First-principles data

| compound | case | method | remark | boron-11 quadrupole coupling constant (QCC) [MHz] | η_EFG | local spin population from Voronoi analysis [electrons] | l = 0 projected spin population in the atom's PAW sphere [electrons] | PAW-sphere p spin population of the atom [electrons] |
|---|---|---|---|---|---|---|---|---|
| h-BN | N on the B site, at the measured lattice, charge -1, spin 1/2, about Cs symmetry, nucleus: B with 3 N at 1.43 to 1.44 Å, 2.43 Å from the atom with the most spin, mean of 2 alike | HSE06 | a lower, rearranged state exists | 3.55 | 0.05 | 0.012 | 0.003 | 0.008 |